Q: What does r²SCAN+rVV10 give for polar Pca2₁ HfO2 containing La on 6.25% of cation sites together with compensating O-site vacancies on 1.56% of O sites ((001) film at +2% biaxial strain, one quasi-random Hf30La2O63 cell)?
A: The mean Born dynamical charge of La is 4.26 e, the mean Born dynamical charge of Hf is 5.17 e and the mean Born dynamical charge of O is -2.60 e.